Calculated properties

- a 5-atom Au cluster on Ru(0001), lowest flat-lying form: r²SCAN+rVV10 r_min(Au-Au) within the cluster 2.79 Å, min. distance to a surface ruthenium atom 2.68 Å, total Bader charge of the cluster -1.04 e, Hirshfeld-partitioned net spin moment on the supported cluster 0.0 μ_B, energy to detach the cluster from the support with its shape held frozen (positive if bound) 10.82 eV
- 2-atom Au cluster on H-passivated Si(111) with one H per surface Si atom, lowest form found, including any reaction with the surface: r²SCAN+rVV10 (remark: it reacts with the surface, and a lower structure may well be missing) r_min(Au-Au) within the cluster 2.66 Å, min. distance to a surface hydrogen atom 1.63 Å, total Bader charge of the cluster -0.58 e, Hirshfeld-partitioned net spin moment on the supported cluster 0.0 μ_B, energy to detach the cluster from the support with its shape held frozen (positive if bound) 2.91 eV
- Au 2-atom cluster supported on TiN(111) with a complete O layer occupying the next layer of N sites, lowest heaped or upright form: r²SCAN+rVV10 (remark: an idealized termination) r_min(Au-Au) within the cluster 2.46 Å, min. distance to a surface oxygen atom 2.11 Å, total Bader charge of the cluster 0.06 e, Hirshfeld-partitioned net spin moment on the supported cluster 0.0 μ_B, energy to detach the cluster from the support with its shape held frozen (positive if bound) 1.02 eV